Simulation summary

crystal & symmetry & system & theory & remark & result \\
\hline
4H-CSi & No. 186 & Nb$_{\mathrm{C}}$, 4H polytype, quasi-cubic (k) C site, charge +1, Nb relaxed off the site, no free-carrier scattering, 1e20 defects/cm³ & HSE06 (partly with r²SCAN force constants) + T-matrix and Boltzmann transport & the same calculation in r2SCAN missed its lab check on dopants that give free carriers; the defect's scattering is probably a little low; from a small supercell, whose images affect the defect strongly & ⟨τ$_{ph}$-def⁻¹⟩ at 2 THz 1.1 ns⁻¹; ⟨τ$_{ph}$-def⁻¹⟩ at 3 THz 9.6 ns⁻¹; ⟨τ$_{ph}$-def⁻¹⟩ at 4 THz 190 ns⁻¹; ⟨τ$_{ph}$-def⁻¹⟩ at 6 THz 250 ns⁻¹; ⟨τ$_{ph}$-def⁻¹⟩ at 8 THz 210 ns⁻¹; ⟨τ$_{ph}$-def⁻¹⟩ at 12 THz 220 ns⁻¹ \\
bare Ru(0001) slab & - & reaction [C5H6O2]H* + Hf(OtBu)4 → [C5H6O2]Hf(OtBu)3* + tBuOH (Hf(OtBu)4 = tetrakis(tert-butoxo)hafnium) at a full inhibitor layer of acetylacetone (enol) (bound by Hacac → C5H7O2* + ½ H2; 2.5 per nm²), 1.57 nm² cell & r²SCAN+rVV10 & - & smaller reactive H-O separation at the transition state 1.11 Å; larger reactive H-O separation at the transition state 1.33 Å; smaller reactive Hf-O separation at the transition state 2.10 Å; larger reactive Hf-O separation at the transition state 2.41 Å \\
CH$_{3}$CNCH$_{2}$/CoSi$_{2}$(110) with mixed Co/Si termination & - & - & r²SCAN+rVV10//rev-vdW-DF2 & the same calculation in rev-vdW-DF2 missed its lab check & formation energy (gas-phase references: CH$_{4}$, NH$_{3}$, H$_{2}$) 2.88 eV \\
OH-terminated amorphous HfO$_{2}$ (6.7 OH nm⁻²) & - & full inhibitor layer of acetic acid (bound by AcOH + OH* → C2H3O2* + H2O), 1.19 nm² cell, 6.7 molecules per nm² & r²SCAN+rVV10 & one patch of a glass that a learned potential made & mean interatomic distance of the C-Hf bonds to the surface 2.74 Å; mean interatomic distance of the O-Hf bonds to the surface 2.26 Å; average Bader charge on each molecule's largest adsorbed fragment -0.74 e; difference in cell dipole moment, inhibited minus uninhibited surface (positive if its positive end points outward) 0.26 e Å \\
O$_{2}$ on low-cristobalite SiO$_{2}$(101) with OSiMe3 and OH densities of 2.4 and 2.4 per nm², respectively & - & coverage 0.61 per nm², intact & r²SCAN+rVV10 & not checked against measurements; one of several forms of this termination; at best metastable, as a reacted form is lower in r2SCAN+rVV10 & E$_{ads}$ (negative for stable adsorption) -0.21 eV \\
the reaction Al(CH3CH(CH2)CH3)2(acac)* → Al(CH3CH(CH2)CH3)2* + acac* on Al/Ir-terminated IrAl(110) & - & acac: acetylacetonate & RPBE//rev-vdW-DF2 & this method puts whole depositions too far uphill & ΔE$_{rxn}$ (species adsorbed separately) 0.24 eV \\
a-InGaZnO$_{4}$ & - & Zn atom (bonded to 3 O and 1 H; to 4 O without the defect; 1.75 Å from the defect) at an O vacancy holding one H (charge +1; as H on metal; the missing O was bonded to 2 Ga and 1 Zn; nearest metals Ga at 1.8 Å, Zn at 1.8 Å, Ga at 2.9 Å, Zn at 3.8 Å and Ga at 3.9 Å) & r2SCAN meta-GGA & such values missed their lab check; a learned potential made the glass & ⁶⁷Zn NQCC (C_Q) -26.2 MHz; EFG asymmetry parameter η 0.48 \\
one K atom on free-standing monolayer 1H-MoS2 with O in place of one S of the upper face & - & where it lands from below & r²SCAN+rVV10 & the spin state depends on the k-mesh & Hirshfeld moment on K 0.00 μB; total magnetic moment 1 μB \\
trisilylamine adsorbed on hydroxylated monoclinic ZrO2(-111), with 4.5 bridging OH per nm² & - & coverage 0.75 per nm², intact & r²SCAN+rVV10 & - & shortest interfacial N-Zr bond, adsorbate N to substrate Zr 2.50 Å; shortest interfacial H-Zr bond, adsorbate H to substrate Zr 2.15 Å; shortest interfacial Si-O bond, adsorbate Si to substrate O 1.82 Å; maximum change in Si–N bond length upon adsorption 0.182 Å; maximum change in Si–H bond length upon adsorption 0.154 Å \\
AlNi & No. 221 & Hf$_{\mathrm{Ni}}$ & RPBE & not checked against measurements & ΔE$_{f}$ relative to the most stable Hf site (Ni-rich limit set by E$_{f}$ = 0 for a native defect) 2.78 eV; ΔE$_{f}$ relative to the most stable Hf site (Al-rich limit set by E$_{f}$ = 0 for a native defect) 0.96 eV; formation energy above that of the most favorable Hf site, for chemical potentials at the middle of their allowed range 1.87 eV \\
Ru(0001)/Al(111) interface (hcp/fcc) & - & listed from the bottom up, strained by up to 2.2%, close-packed rows parallel & r2SCAN meta-GGA & an idealized interface & net charge per unit area of the bottom Ru from Bader analysis -16.7 e/nm²; net Bader charge of the upper Al normalised to interface area 16.7 e/nm² \\
amorphous Ga2O3 & - & O atom (bonded to 3 Ga; 3.39 Å from the defect) at interstitial H (charge -1; as a hydroxyl; nearest metals Ga at 2.4 Å, Ga at 2.5 Å, Ga at 2.5 Å, Ga at 2.6 Å and Ga at 2.7 Å) & r2SCAN meta-GGA & not checked against measurements; a learned potential made the glass; metals trap two of the electrons, and in HSE06 such forms are almost never as stable as charge +1; includes a lasting rearrangement of the glass; without the cell's charged background, about 0.2 eV higher per unit of positive charge; with the core hole its sign may differ & initial-state chemical shift of the O 1s binding energy from its mean in the defect-free film 0.01 eV; O 1s BE shift (initial state only, same atom, defective minus pristine) 0.01 eV \\
Mo(110) (clean surface) & - & Si atom (bonded to 2 H and 2 Cl, and to 3 Mo of the surface) of intact adsorbed SiH2Cl2, coverage 0.89 per nm² & PBEsol ΔSCF on r²SCAN+rVV10 geometries & not checked against measurements; at best metastable, as a reacted form is lower & vacuum-referenced Si 2p3/2 binding-energy shift (work function of the adsorbate-free surface added) vs. gas-phase SiH$_{2}$Cl$_{2}$ (Si bonded to 2 H and 2 Cl) -2.99 eV \\
a-Si$_{3}$N$_{4}$ with 4.3 NH$_{2}$/nm² and 4.3 NH/nm² & - & reaction Mo(CO)6 → MoC6O6(NH2)* (in which the surface's Si-N bond parts, with what it took from the surface in brackets) at a full inhibitor layer of butanoic acid (bound by nPrCOOH + NH2* → C4H7O2* + NH3; 4.3 per nm²), less one molecule per cell,, 1.16 nm² cell, gas at 10 Pa & transition-state theory on HSE06-D3(BJ)//r²SCAN+rVV10 & not checked against measurements; its edge-sharing tetrahedra may be unusually reactive; one patch of a glass that a learned potential made; the slab has a lower form; with estimated vibrations & lg(r$_{net}$ / s⁻¹) per site, competing pathways excluded, T = 150 °C -15.5; lg(r$_{net}$ / s⁻¹) per site, competing pathways excluded, T = 250 °C -12.6; lg(r$_{net}$ / s⁻¹) per site, competing pathways excluded, T = 350 °C -11.0 \\
W(110) (clean surface) & - & surface W atom (bonded to 10 W, and to 2 C and Mo of the adsorbate; level with the adsorbate-free surface's top heavy atom) beside the adsorbed product of the step Mo(CO)6 → Mo(CO)5* + CO*, coverage 0.88 per nm² & r²SCAN+rVV10 & the product may have lower forms & W-W bond length (min) 2.66 Å; longest W–W bond length 3.40 Å; shortest surface–adsorbate W–C distance 2.12 Å; d$_{max}$(W–C_ads) 2.20 Å; bond length between surface W and adsorbate Mo 2.86 Å \\
Ta(CH$_{3}$)(NH$_{3}$)Cl$_{2}$* dissociation to Ta(CH$_{3}$)(NH$_{2}$)Cl$_{2}$* + H* over ε-TaN(10-11) with N termination & - & - & r²SCAN+rVV10//rev-vdW-DF2 & the same calculation in rev-vdW-DF2 missed its lab check & activation barrier relative to the adsorbed reactant 0.76 eV \\
zinc-blende InP & F-43m & Sr on In's site & DD-RSH-CAM & a charge may not be stable; this method missed its lab check on levels & ZPL position for electron capture by a center of charge 0 1.09 eV; Franck–Condon shift for electron capture at charge 0 0.34 eV; ⟨ħω⟩ (e⁻ capture, initial q = 0) 19 meV; lower bound to the Huang-Rhys S factor for electron capture at a centre in charge state 0 18.4; classical nonradiative multiphonon (NMP) barrier for electron capture in charge state 0 0.41 eV; peak emission energy E$_{em}$ for electron capture at charge 0 (if radiative) 0.75 eV \\
amorphous In-Ga-Zn oxide (In:Ga:Zn = 1:3:2) & - & Ga atom (bonded to 4 O; to 5 O without the defect; 3.59 Å from the defect) at an O vacancy (charge 0; the missing O was bonded to 3 Ga; nearest metals Ga at 1.4 Å, Ga at 1.7 Å, Ga at 1.9 Å, Zn at 3.5 Å and Zn at 3.5 Å) & LAK on r²SCAN geometries & such values missed their lab check; a learned potential made the glass & ⁷¹Ga quadrupolar coupling constant C_Q 24.4 MHz \\
a-WO$_{3}$ surface (4.1 OH nm⁻²) representing the native oxide of tungsten & - & Hf(NO3)4 adsorbed, 1.46 nm² cell & rev-vdW-DF2//r²SCAN+rVV10 & not checked against measurements; one patch of a glass that a learned potential made & non-dissociative adsorption energy (negative if bound) -1.20 eV \\
reaction BH$_{3}$(PH$_{3}$)(g) → BH$_{2}$(PH$_{3}$)(g) + H(g) & - & - & r²SCAN-D4//ωB97X-D3(BJ) & not checked against measurements & dissociation energy at 0 K 3.70 eV \\
monoclinic ZrO$_{2}$, space group P21/c, with Ti substituted on 9.38% of the cation sublattice & - & stress-free, one quasi-random Zr29Ti3O64 cell & r2SCAN meta-GGA & not checked against measurements & pseudocubic lattice parameter, shortest axis 5.126 Å; second-longest pseudocubic lattice parameter 5.190 Å; length of the longest pseudocubic cell edge 5.325 Å \\
the gas-phase silylation NiCl2 + Si2H6 → Ni(SiH3)Cl + SiH3Cl & - & - & transition-state theory with Eckart tunneling on ωB97M-V//ωB97X-D3(BJ) (ωB97X-V for some structures) & not checked against measurements & log10 of the fraction of collisions leading to reaction at 100 °C (high-pressure limit) -11.2; log10 of the fraction of collisions leading to reaction at 200 °C (high-pressure limit) -9.7; log10 of the fraction of collisions leading to reaction at 300 °C (high-pressure limit) -8.7; log10 of the fraction of collisions leading to reaction at 400 °C (high-pressure limit) -8.0 \\
Ir & No. 225 & freestanding 0.67-nm-thick (111)-oriented thin film, 3 atomic layers, with 7.8 N atoms/nm² adsorbed in an ordered layer on the top face & RPBE on rescaled r²SCAN geometries & this method missed its lab check on elements' work functions & work function Φ averaged over both faces 5.68 eV \\
gas-phase DEA reaction CH$_{2}$ClBr + e⁻ → CH$_{2}$Br + Cl⁻ & - & - & r²SCAN-D4//ωB97X-D3(BJ) & not checked against measurements & thermodynamic energy threshold E$_{thr}$ at 0 K -0.35 eV \\